First-principles data

Crystal; Space group; Case; Theory; Remark; Result
ionizing electron–C2H5Cl collision in the gas phase that yields the CH2Cl cation, a neutral CH3 fragment and 2 free electrons; -; parent molecule: chloroethane; r2SCAN-D4//ωB97X-D3(BJ); -; thermochemical onset at 0 K 12.34 eV
wurtzite BeO; P63mc, #186; Zn atom occupying a Be lattice site (Zn_Be), -2 charge state, 1 × 10²⁰ defects per cm³, excluding scattering by free carriers, isotropic average; HSE06 (partly with r2SCAN force constants) + T-matrix and Boltzmann transport; "the same calculation in r2SCAN missed its lab check on dopants that give free carriers; the defect's scattering is probably a little low"; "phononic thermal conductivity kph at 200 K 141 W/(m·K); phononic thermal conductivity kph at 400 K 97.1 W/(m·K); phononic thermal conductivity kph at 600 K 77.0 W/(m·K)"
clean Co(0001) single-crystal surface; -; ordered monolayer of the sulfonic acid C8H18O3S (R-SO3H → RSO3* + ½ H2, R = octyl), 4.76 molecules/nm², 1 per cell; BEEF-vdW on rev-vdW-DF2 geometries; "not checked against measurements; uncertain by about 0.2 μB"; ΔM_spin of the FM slab upon adsorption 0.1 μB per molecule
amorphous SiO2 with one OH group to six Si (modelled as Si36O75H6); -; one CO2 molecule, at one cell's lowest site, centred 2.92 Å from the nearest atom of the undisturbed glass, closest contact O to H 2.23 Å; PBE0-D3(BJ) on r2SCAN+rVV10 geometries; "not checked against measurements; the glass is a bond-switching model"; insertion energy (from the gas phase, negative when bound) -0.53 eV
Ir_5 supported on hydroxylated α-Al2O3 (0001) with 15.3 bridging OH/nm²; -; unreacted with the surface; rev-vdW-DF2; "the same calculation in r2SCAN+rVV10 missed its lab check; the flat form isn't level"; energy of the heaped or upright form less the flat-lying form -1.21 eV
isolated Mg⁰–Y⁰ atom pair; -; CM-frame energies, classical scattering off the repulsive wall of the lowest electronic state found; scalar-relativistic LDA; not checked against measurements; "σm at 100 eV 3.73 Å²; σm at 300 eV 2.02 Å²; σm at 1000 eV 0.984 Å²; σm at 3000 eV 0.454 Å²"
rutile TiO2 with 1 Al for Ti and 1 F for O in 8 formula units; -; lowest arrangement found, (001) film at 0% biaxial strain, space group Cm, the ideal rutile cell's axes a ≤ b, single domain at 0 K and fixed strain; PBEsol; "the same calculation in r2SCAN+rVV10 missed its lab check; the cell is polar, so this may be a frozen ferroelectric's response; undoped rutile TiO2 comes out much too soft"; "lowest eigenvalue of ε(0) 81.1; intermediate principal component of the diagonalized static dielectric tensor 83.5; maximum static dielectric eigenvalue ε_max 172"
the gas-phase dissociative electron attachment e⁻ + [InBr3]2 → InBr3⁻ + InBr3; -; -; r2SCAN-D4//ωB97X-D3(BJ); not checked against measurements; thermochemical onset at 0 K -1.37 eV
wurtzite ZnO; P63mc; Mn on Zn's site, charge +1, spin 2, about Cs symmetry, nucleus: Zn with 4 O at 1.96 to 2.02 Å, 3.27 Å from the atom with the most spin, mean of 2 alike; r2SCAN on HSE06 geometries; the isotropic part lacks core polarization; "a_iso(⁶⁷Zn) 1.56 MHz; ⁶⁷Zn anisotropic hyperfine constant b (A∥ = a + 2b) 0.14 MHz"
diamond cubic Si; Fd-3m, #227; defect pair of a substitutional Al dopant and a substitutional C dopant (Al_Si–C_Si), charge -1, atom: C with 3 Si at 1.97 Å and 1 Al at 2.09 Å, part of the defect; PBEsol ΔSCF on r2SCAN geometries; "such values missed their lab check; one k-point can split like atoms by about 0.3 eV"; C 1s core-level shift with respect to C_Si in the 0 charge state -0.84 eV
H-terminated InN(0001)-(2×2) with N adatoms; -; reaction GaCH3(g) → GaCH3* (adsorption of a growth species), 1.30 nm² surface cell; HSE06-D3(BJ)//r2SCAN+rVV10; "not checked against measurements; a bond of the slab itself opens"; E_ads (negative for exothermic adsorption) -2.71 eV
clean rutile TiO2(110) surface; -; "etch step *OH + *OH → *O + H2O(g) (H2O forming from OH and a neighbouring OH; once the site has reacted with 2 HF), 1.15 nm² surface cell"; r2SCAN+rVV10; "not checked against measurements; a better way to the gas may need less; sensitive to the slab's thickness; the initial surface may have a lower form"; effective activation energy Ea,eff (largest uphill climb from any state to a later one, desorption included) 2.21 eV
gas-phase reaction TiCl3(OEt) → TiCl3(OH) + C2H4; -; -; transition-state theory on ωB97M-V//PBE0-D3(BJ); not checked against measurements; "log10(k∞/s⁻¹) at 200 °C -11.9; log10(k∞/s⁻¹) at 300 °C -7.4; log10(k∞/s⁻¹) at 400 °C -4.2"
clean (110) facet of W; -; "MoOF4 adsorbed on a full inhibitor layer of bis(dimethylamino)dimethylsilane (bound by SiMe2(NMe2)2 → SiC4H12N* + C2H6N*; 1.3 per nm²), 1.48 nm² supercell"; transition-state theory on rev-vdW-DF2//r2SCAN+rVV10; "not checked against measurements; with estimated vibrations"; "Arrhenius activation energy of molecular desorption at 400 °C 1.11 eV; log10 of the molecular desorption rate constant in s⁻¹ at 250 °C 6.9; log10 of the molecular desorption rate constant in s⁻¹ at 400 °C 9.3; log10 of the molecular desorption rate constant in s⁻¹ at 550 °C 10.8"
am-HfO2 with a surface OH concentration of 6.7 per nm²; -; N atom (bonded to 2 C, and to Hf of the surface) of intact adsorbed pyridine, at a coverage of 0.84/nm²; r2SCAN on r2SCAN+rVV10 geometries; one small patch, and a learned potential made the glass; "ground-state QTAIM charge of N -1.34 e; Bader charge on core-ionised N, counting the hole's positive charge -1.20 e; gain in QTAIM electron population of the adsorbate due to the core hole (exaggerates the charge transfer) 0.18"
amorphous In-Zn oxide (In:Zn = 2:1); -; "In atom (bonded to 6 O; 3.19 Å from the defect) at interstitial H (charge +1; as a hydroxyl; nearest metals Zn at 2.7 Å, In at 2.7 Å, In at 2.9 Å, Zn at 3.0 Å and In at 3.2 Å)"; HSE06 on r2SCAN geometries; "such values missed their lab check, which had only other elements; a learned potential made the glass"; nuclear quadrupole interaction constant C_Q(¹¹⁵In) -170 MHz
Co_6/TaC(100) (clean surface); -; unreacted with the surface; r2SCAN+rVV10; "this method missed its lab check; a larger cell may hold a lower, longer shape"; energy of the heaped or upright form less the flat-lying form -0.03 eV
amorphous phase of In-Ga-Zn-O with 5:1:6 cation stoichiometry; -; 36 Zn atoms, pristine, quenched model 1; r2SCAN with semicore states; "such values missed their lab check; a learned potential made the glass"; "mean absolute ⁶⁷Zn NQCC (C_Q) over all Zn nuclei 21.3 MHz; mean absolute value of C_Q (e²qQ/h) for ⁶⁷Zn in the 23 ZnO4 polyhedra 19.9 MHz; mean absolute value of C_Q (e²qQ/h) for ⁶⁷Zn in the 11 ZnO5 polyhedra 18.4 MHz"
amorphous In-Zn-O with In:Zn = 1:1; -; "O vacancy (charge +1; the missing O was bonded to 1 In and 2 Zn; nearest metals Zn at 1.7 Å, Zn at 1.9 Å, In at 2.1 Å, Zn at 3.4 Å and Zn at 3.5 Å)"; HSE06 on r2SCAN geometries; "not checked against measurements; a learned potential made the glass; this form is never the stable one in HSE06"; "standard deviation σ of the entire In, Ga and H hyperfine pattern in ESR 43.1 mT; second-moment width √M2 of the full In, Ga and H ESR hyperfine envelope omitting the nucleus with the largest share of M2 5.6 mT; PR_spin (fraction of cell, ≈160 atoms) 0.071"
orthorhombic Ru2Si; Pnma, #62; substitutional Ru on the Si sublattice paired with a single Si vacancy; RPBE + transition-state theory with r2SCAN vibrations; "the same calculation in r2SCAN missed its lab check on diffusion in compounds; its lowest form is Ru vacancy plus 2 × Ru on Si's site; a lower path may exist"; log10 of the defect diffusion coefficient along the c axis in cm²/s at 300 °C -30.2
In2O3(s); Ia-3; etch reaction 1/2 In2O3(s) + 3 HCl(g) + pyridine(g) → InCl3(py)(g) + 1.5 H2O(g) (py = pyridine); rev-vdW-DF2//r2SCAN+rVV10; only r2SCAN+rVV10 has a lab check's verdict; net reaction energy per atom removed -1.67 eV
gaseous ZnMe(OMe2); -; name: (dimethyl ether)(methyl)zinc; ωB97M-V//ωB97X-D3(BJ); not checked against measurements; adiabatic electron affinity (optimised anion fragmented but still loosely held together) 0.81 eV
gas-phase reaction TeH(NMe2) → Te + HNMe2; -; -; ωB97M-V//PBE0-D3(BJ); "not checked against measurements; spin-orbit coupling is treated only roughly"; "reaction enthalpy at 298 K 47.9 kJ mol⁻¹; reaction Gibbs energy, ΔrG, at T = 298 K and p = 1 bar 11 kJ mol⁻¹; reaction Gibbs energy, ΔrG, at T = 500 K and p = 1 bar -14 kJ mol⁻¹; reaction Gibbs energy, ΔrG, at T = 700 K and p = 1 bar -37 kJ mol⁻¹"
Br-atom loss on electron ionization of gaseous SiH2BrI (products: SiH2I⁺ + Br + 2 e⁻); -; -; CCSD(T)//ωB97X-D3(BJ); not checked against measurements; thermochemical onset at 0 K 11.43 eV